Task: estimate the r²SCAN result for a B atom occupying an O lattice site in monoclinic HfO2 [P21/c] (4e Wyckoff site with mixed coordination by hafnium (3) and oxygen (1), ⟨d⟩ = 2.19 Å over all neighbours).
Answer: r_min(B–Hf), charge state q = -2 2.15 angstrom, B displacement from the ideal lattice site, charge state -2 0.86 angstrom, r_min(B–Hf), charge state q = -3 2.15 angstrom and B displacement from the ideal lattice site, charge state -3 0.92 angstrom